At the MACE-MPA-0 (machine-learned potential) level, monoclinic Bi4 Ca1 Cd1 O12 (Pm, #6) (remark: doubtful: the cell and its end members may not have kept one structure) shows a mixing enthalpy with respect to Pmn21 CaBi$_2$O$_6$ and Pmn21 CdBi$_2$O$_6$ of 1.319 meV/atom.